SevenNet-l3i5 (machine-learned potential) gives SrInVF6 in P312 an elastic modulus C44 of 7.76 GPa, a Poisson's ratio from the Hill-averaged bulk and shear moduli of 0.367, a polycrystalline longitudinal sound velocity of 3.076 km/s, a transverse sound velocity vt of the polycrystalline aggregate of 1.410 km/s and a θD^el of 173.9 K.